Calculated properties

Task: estimate the r2SCAN result for the (101) facet of tetragonal copper(I) oxide (Cu2O) (P4_32_12) (10.5 Å thick layer) (remark: doubtful: the cells may differ in a second way, such as a distortion that only some of them made, so their differences needn't come from the stated change).
Answer: conduction band minimum below the vacuum level 4.59 eV
As measured, Cu2O (cuprite, Pn-3m) has an electron affinity of 3.1 eV (300 K, approximate).

Task: estimate the vdW-DF-cx result for a freestanding sheet of monoclinic aluminum monotelluride (AlTe) (C2/m) (2-layer stack).
Answer: conduction band minimum below the vacuum level 3.12 eV

Q: What does LDA give for selenium replacing tellurium in a sheet of tungsten telluride (WTe2) (x_Se = 7.14%) (remark: doubtful)?
A: The conduction band minimum below the vacuum level is 3.91 eV.

Q: What does HSE06 give for the (11-20) facet of rhombohedral YAlCO (R-3m) (5.2 Å thick layer)?
A: The conduction band minimum below the vacuum level is 2.58 eV.

Task: estimate the PBEsol result for the (010) surface of Cd3ZnS3Se (Cm) (6.1 Å film).
Answer: conduction band minimum below the vacuum level 3.97 eV

Task: estimate the r2SCAN+rVV10 result for the (100) surface of Al5P3Sb2 (Imm2) (4.1 Å film).
Answer: conduction band minimum below the vacuum level 3.65 eV

Q: What does HSE12 give for a (11-20) film of Rb2YScS4 (about 8 Å thick, with Na for the outermost Rb)?
A: The conduction band minimum below the vacuum level is 1.38 eV.

Q: What does HISS give for the (010) facet of monoclinic ordered Cd0.5Zn0.5S (Cm) (5.9 Å thick layer)?
A: The conduction band minimum below the vacuum level is 3.41 eV.

Q: What does PBEsol give for the (001) surface of Cs2PbCl2Br2 (I4/mmm) (8.9 Å film)?
A: The conduction band minimum below the vacuum level is 2.63 eV.

Task: estimate the r2SCAN result for the (10-11) facet of hexagonal GOS (8.9 Å thick layer).
Answer: conduction band minimum below the vacuum level 1.48 eV

Task: estimate the optPBE-vdW result for the (110) surface of Fr2NaFeCl6 (Fm-3m) (14.6 Å film).
Answer: conduction band minimum below the vacuum level 5.88 eV

Q: What does optB88-vdW give for the (100) facet of orthorhombic K2PdS2 (Immm) (7.2 Å thick layer)?
A: The conduction band minimum below the vacuum level is 2.64 eV.

Q: What does TASK give for a sheet of Bi2Se2Te (R3m) (2 layers) (remark: doubtful)?
A: The conduction band minimum below the vacuum level is 3.91 eV.

Task: estimate the LDA result for a slab model of the (010) surface of ordered Ga0.5Al0.5N (~8 Å thick, outermost Ga replaced by In).
Answer: conduction band minimum below the vacuum level 2.63 eV

Task: estimate the r2SCAN result for the (010) facet of orthorhombic HfSnGe2O8 (Imm2) (9.9 Å thick layer).
Answer: conduction band minimum below the vacuum level 5.11 eV

Task: estimate the r2SCAN+D3(BJ)-ATM result for the (010) surface of K2CdO2 (Pbcn) (9.2 Å film).
Answer: conduction band minimum below the vacuum level 1.85 eV

Task: estimate the r2SCAN result for the (110) facet of cubic aluminum arsenide (12.1 Å thick layer).
Answer: conduction band minimum below the vacuum level 4.24 eV
As measured, AlAs (zincblende, F-43m) has an electron affinity of 3.5 eV (298 K).

Q: What does BEEF-vdW give for the (100) facet of tetragonal Fr2RbNbTe4 (I-42m) (18.4 Å thick layer) (remark: doubtful: the cells may differ in a second way, such as a distortion that only some of them made, so their differences needn't come from the stated change)?
A: The conduction band minimum below the vacuum level is 3.76 eV.

Q: What does HSE06 give for the (010) facet of orthorhombic Cd2HgO3 (Imm2) (16.2 Å thick layer)?
A: The conduction band minimum below the vacuum level is 5.54 eV.

Q: What does HSE06 give for the (010) facet of monoclinic MgCu2In2S5 (Cm) (3.9 Å thick layer)?
A: The conduction band minimum below the vacuum level is 3.74 eV.

Q: What does r2SCAN+D4 give for the (10-10) facet of rhombohedral indium(III) sulfide (In2S3) (R-3c) (3.8 Å thick layer)?
A: The conduction band minimum below the vacuum level is 4.32 eV.

Task: estimate the PBEsol result for the (11-20) facet of rhombohedral AlBAs2 (R3m) (7.3 Å thick layer).
Answer: conduction band minimum below the vacuum level 4.48 eV

Q: What does PBEsol give for the (110) facet of cubic PdTl2F6 (Fm-3m) (12.1 Å thick layer)?
A: The conduction band minimum below the vacuum level is 5.62 eV.

Task: estimate the AM05 result for the (100) surface of LiAuS2 (C2/m) (16.8 Å film).
Answer: conduction band minimum below the vacuum level 5.58 eV